Within r²SCAN, Zr2WSi2 [P4/mbm, no. 127] is found to have a product of resistivity and electron mean free path along the least favourable axis of 33.5 ×10⁻¹⁶ Ω m².